DFT results

According to DFT (r2SCAN), Co5AgCu (I4mm) has a cell volume per atom of 12.0 Å^3/atom. According to r2SCAN+SOC, YSn3 (#63) (at 2 GPa) has a cell volume per atom of 25.9 Å^3/atom.